Calculated properties

low-density amorphous InGaZnO$_{4}$ (5.53 g/cm³), O atom (neighbours Ga at 1.85 Å (which has 3 O), Zn at 2.04 Å (5 O), Zn at 2.06 Å (4 O), Zn at 2.09 Å (4 O); 2.77 Å from the defect) at an O vacancy (charge +1; the missing O was bonded to 2 In and 1 Ga; nearest metals Ga at 1.9 Å, In at 1.9 Å, In at 2.5 Å, Zn at 3.2 Å and In at 3.5 Å)
functional: LAK on r2SCAN geometries
remark: a learned potential made the glass; this form is never the stable one in HSE06
s-like net spin within the atom's PAW radius: 0.006 electrons
on-site p spin magnetisation within the PAW radius: 0.070 electrons

a-SiO$_{2}$ with Si-CH$_{3}$ species at an areal density of 4.1 nm⁻², etch step (*O)3Si(CH3) + HF(g) + NH3(g) → (*O)3SiF + CH4(g) + NH3(g) (HF replacing CH3, with NH3 as the proton's relay), at the Si that starts bonded to O at 1.62, O at 1.64, O at 1.67 and C at 1.85 Å, whose 1.85 Å bond breaks, 1.45 nm² cell
functional: HSE06-D3(BJ)//r2SCAN+rVV10
remark: not checked against measurements; may include the release of crowding strain; one patch of a glass that a learned potential made; one site of one small amorphous model
reaction energy from separated reactants to separated products: -1.54 eV
energy change on forming the adsorbed products from the separated reactants: -2.01 eV
combined desorption energy of the two volatile products: 0.47 eV